| Formula | Symmetry | Functional | Unsigned change in HSE06 E_g for an in-plane tensile strain of 1% [meV] |
|---|---|---|---|
| BiS2 | C2/m, monoclinic | HSE | 32.4 |